First-principles data

compound	symmetry	case	theory	remark	overall ΔE per removed atom [eV]
HfF4 (100) surface	-	reaction Hf* + 4 F* + 3 Si(CH3)3(OCH3)(g) → Hf vacancy + HfF(OCH3)3(g) + 3 SiF(CH3)3(g) at a top Hf atom (originally bonded to 6 F), 1.52 nm² surface cell	r2SCAN+rVV10	this method missed its lab check on which materials etch	3.32
non-crystalline Al2O3 with 7.2 F atoms per square nanometre	-	reaction Al* + 3 F* + 2 CH4(g) → Al vacancy + AlF(CH3)2(g) + 2 HF(g) at a top Al atom (originally bonded to 2 O and 2 F), 1.11 nm² surface cell	r2SCAN+rVV10	this method missed its lab check on which materials etch; one patch of a glass that a learned potential made; the surface is metastable, as it has a lower form	7.12
AlF3 in the amorphous phase	-	reaction Al* + 3 F* + HI(g) → Al vacancy + AlF2I(g) + HF(g) at a top Al atom (originally bonded to 5 F), 1.39 nm² surface cell	ωB97M-V//r2SCAN+rVV10	r2SCAN+rVV10 missed its lab check on which materials etch; one site of one small amorphous model	4.52
non-crystalline HfO2 with 6.7 F atoms per square nanometre	-	reaction Hf* + 4 F* + 3 SiCl4(g) → Hf vacancy + HfFCl3(g) + 3 SiFCl3(g) at a top Hf atom (originally bonded to 5 F and 1 O), 1.19 nm² surface cell	ωB97M-V//r2SCAN+rVV10	r2SCAN+rVV10 missed its lab check on which materials etch; one patch of a glass that a learned potential made; the surface is metastable, as it has a lower form	3.48
solid HfF4	C2/c	etch reaction HfF4(s) + CH3SH(g) → HfF3(SCH3)(g) + HF(g)	r2SCAN+rVV10	-	3.65
NiCl2 (10-14) surface	-	reaction Ni* + 2 Cl* + 2 HI(g) → Ni vacancy + NiI2(g) + 2 HCl(g) at a top Ni atom (originally bonded to 5 Cl), 1.44 nm² surface cell	rev-vdW-DF2//r2SCAN+rVV10	r2SCAN+rVV10 missed its lab check on which materials etch	2.20